Calculated properties

Within PBEsol ΔSCF on r2SCAN+rVV10 geometries, a surface O atom (bonded to 2 H and Al; donating an H bond to O; 0.1 Å below the adsorbate-free surface's top heavy atom) beside intact adsorbed aniline on hydroxylated α-Al2O3(0001), with 5.1 terminal OH and 5.1 bridging OH per nm² (coverage 0.73 per nm²) (remark: at best metastable, as a reacted form is lower; a bond of the surface opens) is found to have an O 1s binding energy (referenced to the vacuum level of the adsorbate-free surface, calibrated to one measured line) of 539.20 eV and an oxygen 1s core-electron binding energy shift (ΔCEBE) from the same level in the substrate of 2.69 eV.